Simulation summary

Compound  Space group  System  Theory  Remark  Surface energy γ [J/m2]
AuSbTe₂ (112̄0)  R3m  film thickness 8.3 Å  PBE+D3(BJ)  doubtful: it includes the strain energy of another functional's geometry  0.71
PdAuSn6Bi2  P2  (001) surface, 5.9 Å film  DFT-PBEsol  -  0.39